First-principles data

crystal, system, theory, remark, result
bare InP(110) surface, "Mo atom (in ClMoO2; bonded to 2 O and Cl, and to P of the surface) of the adsorbed product of the step MoO2Cl2 → MoO2Cl* + Cl*, 0.68 nm⁻² coverage", PBEsol ΔSCF on r2SCAN+rVV10 geometries, "its lab check passed, but had no case like this; its calibration, in a metal, may not carry over; the product may have lower forms; less sure, as electrons probably drifted into a level that the hole pulls down; functionals disagree widely; less sure for a transition metal in a compound", "Mo 3d5/2 binding energy (referenced to the vacuum level of the adsorbate-free surface, calibrated to one measured line) 235.50 eV"
OH-terminated amorphous InGaZnO₄ (6.9 OH nm⁻²), "Ga atom (bonded to 3 C, and to O of the surface) of intact adsorbed GaEt3, 0.86 nm⁻² coverage", r2SCAN ΔSCF on r2SCAN+rVV10 geometries, "its lab check passed, but had no case like this; one small patch, and a learned potential made the glass; the surface is metastable, as it has a lower form; its calibration, in a metal, may not carry over", "Ga 2p3/2 binding energy (referenced to the vacuum level of the adsorbate-free surface, calibrated to one measured line) 1120.81 eV"
polar orthorhombic (Pca21) ZrO2 with Y on 6.25% of the cation sites and compensating vacancies on 1.56% of the O sites, "(001) film at -3% biaxial strain, one quasi-random Zr30Y2O63 cell, uniform polarization reversal with the polar and spacer layers swapping roles", r2SCAN meta-GGA, not checked against measurements, "ΔE_sw (switching barrier) 39.3 meV per formula unit; energy of the switched state relative to the initial state, with the dopant sites unchanged 24.5 meV per formula unit; spontaneous polarization P_s (half the switched charge along c) 55.0 μC/cm²"
gaseous AlBr3(SMe2), name: tribromo(dimethyl sulfide)aluminium, ωB97M-V//ωB97X-D3(BJ), not checked against measurements, vertical IP 10.02 eV; adiabatic ionization energy 9.39 eV; adiabatic electron affinity (AEA) with the anion as a loose complex of fragments 1.19 eV
amorphous SiO2 with 4.1 OH per nm², "reaction [CH3O3S]* + MoCl5 → Cl* + [CH3O3S]MoCl4 at a full inhibitor layer of methanesulfonic acid (bound by MeSO3H + OH* → CH3SO3* + H2O; 3.4 per nm²), 1.45 nm² cell, gas at 10 Pa", transition-state theory on optB88-vdW//r2SCAN+rVV10, "not checked against measurements; a structure isn't fully relaxed; from a constrained structure, not a true saddle; one patch of a glass that a learned potential made; the slab has a lower form; with estimated vibrations", Arrhenius activation energy for reaction from the adsorbed state (400 °C) 1.14 eV; log10 of the rate constant from the adsorbed state in s⁻¹ at 400 °C 4.7; log10 of the backward rate constant (s⁻¹) at 400 °C 6.3; lg of the reactive collision probability at the surface at 400 °C -7.2
rutile phase of TiO₂, "single-domain (001) film, +3% epitaxial strain, I4̄ phase, parent rutile axes a ≤ b, T = 0 K, fixed strain", GGA-PBEsol, the same calculation in r2SCAN+rVV10 missed its lab check; undoped rutile TiO2 comes out much too soft, average static dielectric constant 137; static out-of-plane permittivity 212; static k-value in the a direction 99.0; total (electronic + ionic) dielectric constant along b 99.0; static dielectric constant along c 212
ZrO₂ in the amorphous state, "reaction Zr-O + NH3 → Zr-NH2 + H-O of one molecule with one Zr-O bond, at a typical 2.05 Å bond making Zr–O–Zr angles of 98° and 140°, target Zr bonded to 7 O, leaving O to 3 Zr", r2SCAN+rVV10, "barely checked against measurements; a learned potential made the glass; other bonds change too; probably about 0.2 eV too low, to judge by coupled cluster on molecules; the search is unsure in glasses with a metal; includes the molecule's move from another atom, where it may react more easily; the attacked bond doesn't fully break", transition-state energy above the molecule's lowest state beside the bond 1.17 eV
gas-phase ion-pair formation e⁻ + HfH(vinyl)3 → Hf(vinyl)3⁺ + H⁻ + e⁻, -, CCSD(T)//ωB97X-D3(BJ), not checked against measurements, minimum energy thermochemically required for the reaction at 0 K 8.30 eV